Computed values

Within r2SCAN meta-GGA, GeInTe2 (P4/mmm) is found to have a shear modulus of 22 GPa and a Young's modulus of 57 GPa.
Within r2SCAN+U+rVV10, murdochite-type MnNi6O8 (Fm-3m) is found to have a shear modulus of 98 GPa and a Young's modulus of 251 GPa.